Calculated properties

- cubic silicon [Fd-3m], cleavage fracture on a (111) plane decorated with Te_Si substitutional defects, 1.95 Te per nm² or 1 per 4 primitive cells of the plane, neutral cell, cut between atomic planes 2.36 Å apart: HSE06 on r2SCAN geometries (remark: not checked against measurements; may depend on the slab's thickness; less certain, as the guest may lift the face's reconstruction) segregation energy per Te atom from the bulk to the relaxed fracture surface (negative for an embrittler) -3.08 eV, relaxed (W_sep − W_sep,pure)/W_sep,pure -31.5 %, Griffith work of fracture after relaxation (both fracture surfaces together) 2.10 J m⁻²